DFT results

Crystal  System  Theory  Remark  Change in gallium 2p binding energy from its perfect-crystal value [eV]
GaAs (gallium arsenide)  Ga_As–Li_i complex, charge -1, atom: Ga with 4 Ga at 2.34 to 2.41 Å and 1 Li at 2.43 Å, part of the defect  PBEsol ΔSCF on r2SCAN geometries  such values missed their lab check, which had only other elements; one k-point can split like atoms by about 0.3 eV  -1.59